Simulation summary

| Compound | Case | Theory | Remark | Relative energy of the final state (zero: separated neutral site and H2 gas molecule) [eV] |
|---|---|---|---|---|
| near-interface oxygen vacancy in a-HfO2/a-InGaZnO4 | 1.1 Å into the amorphous HfO2 from interface 1, total charge 0, reaction: the O vacancy + H2 → 2 H on its cations | r²SCAN+rVV10 | one path at one site in one model; may include a change elsewhere in the stack; not checked against measurements | -1.69 |
| regular In-O bond near the interface of amorphous Al2O3 on bixbyite In2O3(001) | 0.3 Å into the amorphous Al2O3 from interface 1, total charge 0, reaction: In-O + H2 → In-H + H-O | HSE06 hybrid DFT | one path at one site in one model; the bonds that change differ from those named; the products have a lower arrangement; not checked against measurements | 0.67 |
| near-interface oxygen vacancy in a-HfO2/a-InGa3Zn2O8 | 1.0 Å into the amorphous HfO2 from interface 1, total charge 0, reaction: the O vacancy + H2 → 2 H on its cations | HSE06 hybrid DFT | one path at one site in one model; the H2 is bound to the site; an end point may not be fully relaxed; the path dips below its end; not checked against measurements | -1.40 |
| near-interface oxygen vacancy in a-HfO2/a-Al2O3 | 5.5 Å into the amorphous HfO2 from interface 1, total charge 0, reaction: the O vacancy + H2 → 2 H on its cations | HISS | one path at one site in one model; may include a change elsewhere in the stack; not checked against measurements | -1.47 |
| an O vacancy near the interface of amorphous Al2O3 on amorphous InGa3Zn2O8 | 0.4 Å into the amorphous Al2O3 from interface 2, total charge 0, reaction: among the atoms of the O vacancy + H2, a step that breaks Ga-H, Zn-O, Zn-O, O-Al and O-H and forms Ga-H, Zn-O, Zn-O, O-Al, Al-H, Al-O and Al-H | HISS | one path at one site in one model; not checked against measurements | -0.13 |
| O vacancy defect near the interface of an amorphous Al2O3 film with a β-Ga2O3(-201) substrate | 3.3 Å into the β-Ga2O3 from interface 1, total charge 0, reaction: the O vacancy + H2 → 2 H on its cations | r2SCAN meta-GGA | one path at one site in one model; not checked against measurements | 0.60 |
| near-interface oxygen vacancy in a-HfO2/a-In3GaZn2O8 | 2.0 Å into the amorphous In3GaZn2O8 from interface 2, total charge 0, reaction: the O vacancy + H2 → 2 H on its cations | HISS | one path at one site in one model; not checked against measurements | 0.49 |
| near-interface oxygen vacancy in a-Al2O3/a-In3GaZn2O8 | 6.6 Å into the amorphous In3GaZn2O8 from interface 2, total charge 0, reaction: the O vacancy + H2 → 2 H on its cations | HSE06 hybrid DFT | one path at one site in one model; the H2 is bound to the site; an end point may not be fully relaxed; may include a change elsewhere in the stack; not checked against measurements | 1.56 |